Computed values

When Pb₂TeI₂ [R-3m] is calculated with DD-RSH-CAM with spin-orbit coupling, the theoretical lowest direct band-to-band transition energy minus band gap in DD-RSH-CAM is 0.00 eV.